Calculated properties

| crystal | case | functional | remark | binding energy (positive = bound) for (N_{O}–Sn_{Hf}) (q = -3) formed from N_{O} (q = -1) + Sn_{Hf} (q = -2) [eV] |
|---|---|---|---|---|
| monoclinic HfO2 | Sn substituting for Hf paired with N substituting for O (SnHf–NO) | PBE0 | some electrons of N_O–Sn_Hf(-3) may be the host's own | -0.69 |